Calculated properties

At the r2SCAN level, a Zn atom (bonded to 4 O; 3.54 Å from the defect) at interstitial H (charge -1; as H on metal; nearest metals Zn at 1.6 Å, In at 1.8 Å, Ga at 2.5 Å, Zn at 3.0 Å and In at 3.2 Å) in amorphous InGaZnO4 generated with a cooling rate of 270 K/ps (remark: not checked against measurements; a learned potential made the glass; usually not the lowest form at this charge; without the cell's charged background, about 0.2 eV higher per unit of positive charge; with the core hole its sign may differ) shows a Zn 1s binding energy shift without final-state effects, relative to the Zn average in the defect-free film of 0.02 eV and an initial-state Zn 1s core-level shift (CLS) from the same atom's binding energy in the pristine structure of 0.02 eV.